DFT results

Q: What does r2SCAN give for mayenite electride (Ca<sub>6</sub>Al<sub>7</sub>O<sub>16</sub>)?
A: The free path beyond which half of the heat is carried at 300 K by the Boltzmann equation in r2SCAN is 82.2 nm and the share of the heat-carrying phonons' scattering that is by four-phonon collisions at 300 K by the Boltzmann equation in r2SCAN is 3.2 %.